Formula, Symmetry, Method, Theoretical band gap [eV]
cubic SnPdAu2, No. 216, HSE06, 0.0